According to ωB97M-V//ωB97X-D3(BJ), the gas-phase dissociation ZrCl3(dmp)⁻ → ZrCl2(dmp)⁻ + Cl (dmp: 3-dimethylaminopropyl) (remark: not checked against measurements) has an E_diss at 0 K of 5.37 eV. According to ωB97M-V//ωB97X-D3(BJ), IrHF⁻(g) → IrF⁻(g) + H(g) (remark: not checked against measurements) has an E_diss at 0 K of 3.81 eV.